[DFT-HSE06] Cs3LaI6 (P4_2/m), substitutional yttrium impurity at the lanthanum site, 1-in-4 replacement: theoretical maximum gap around the Fermi energy = 4.279 eV, theoretical energy gap between occupied and unoccupied states = 4.279 eV
[DFT-r2SCAN] BaMnPtO6 (P312): theoretical energy gap between occupied and unoccupied states = 0.150 eV
[MS-B86bl] Ca2PtNi3 (R-3m): density of states within about 0.4 eV of the Fermi energy = 0.762 states/eV per atom
[DFT (LDA)] Ca3CrN3 (Cmcm), (001) surface, 12.5-Å-thick slab (remark: doubtful: it includes the strain energy of another functional's geometry): surface energy = 1.1 J m-2
[DFT-PBEsol] SrCuMnSe3 (P21/m), (010) surface, 3.9 Å film: total magnetic moment per atom = 0.7 Bohr magnetons per atom
[DFT-r2SCAN] Ba3SrNb2O9 (P-3m1), substitutional lutetium impurity at the niobium site, 1-in-4 replacement: cell spin magnetic moment = 2 μB, largest local magnetic moment (spin contribution) = 0.607 μB
[DFT-HSE06] Fr2NiH3F (Fmm2): average volume per atom = 25 Å^3/atom
[EV93] Cs3BAs2 (C2/c), (110) surface, 20.2-Å-thick slab: theoretical band gap = 0.8 eV [lab value: bulk Cs3BAs2 (monoclinic): band gap = 1.8 eV (single crystal)]
[DFT-r2SCAN] Cs2CaCd2O4 (C2/m), substitutional arsenic impurity at the oxygen site (6-fold site), 1-in-12 replacement: cell spin magnetic moment = 1 μB, largest local magnetic moment (spin contribution) = 0.438 μB
[vdW-DF-cx] Hf4MoPd3 (P4/mmm): theoretical band gap = 0.0 eV
[WC] Ca3VN3 (Cmcm): theoretical maximum gap around the Fermi energy = 0.584 eV, theoretical energy gap between occupied and unoccupied states = 0.584 eV
[DFT-r2SCAN] Ta3Nb2VC6 (C2/m): formation energy = -0.7 eV per atom
[DFT-PBEsol] ordered Mg0.5Zn0.5Pd (P4/mmm), neutral palladium-on-magnesium antisite, 32-site supercell: density of states within about 0.4 eV of the Fermi energy = 0.249 states/eV per atom
[DFT-r2SCAN] ordered Mg0.5Zn0.5Ga2O4 (C2/m), substitutional silicon impurity at the gallium site (4-fold site), 1-in-8 replacement: lattice constant a = 10.12 Å, unit-cell edge length b = 5.908 Å, c = 5.850 Å, average distance from the dopant site to its 4 nearest neighbors = 1.678 Å, change in average atomic volume = 0.454 %
[rSCAN] ordered Cs0.5K0.5NaSe (P4mm): electron band mass = 0.27 m₀
[DFT-HSE06] NaAlP2S6 (Fdd2), neutral lithium in an interstitial position, 40-site supercell: theoretical maximum gap around the Fermi energy = 3.450 eV, theoretical energy gap between occupied and unoccupied states = 0.000 eV